Simulation summary

When In3Zn3As2PTe3 (space group Cm, no. 8) is calculated with HSE06, the formation energy is -0.47 eV/atom.